Calculated properties

## fluorine-assisted abstraction NH3* + F* → NH2* + HF* on Mo(110) precovered with 10.7 F per nm², supercell area of 1.12 nm²
optB88-vdW//rev-vdW-DF2 results
remark: the same calculation in rev-vdW-DF2 missed its lab check on clean surfaces' barriers; the layer has a lower arrangement that the search missed; the layer rearranges into a higher form than its reference, and a lower one may exist
ΔE_TS relative to the clean surface (gas-phase reference for both): 0.17 eV

## reaction Ru(EtCp)(dmpd)* → Ru(dmpd)* + (EtCp)* on Ru(0001) precovered with 10.1 H per nm², 1.59 nm² cell, dmpd: 2,4-dimethylpentadienyl
optB88-vdW//rev-vdW-DF2 results
remark: the same calculation in rev-vdW-DF2 missed its lab check on clean surfaces' barriers; the layer rearranges into a higher form than its reference, and a lower one may exist; the search may have missed a lower arrangement of the layer; DFT didn't follow the whole path; the saddle is mainly another motion than the bond's breaking; the clean surface's value is doubtful
ΔE_TS relative to the clean surface (gas-phase reference for both): 0.80 eV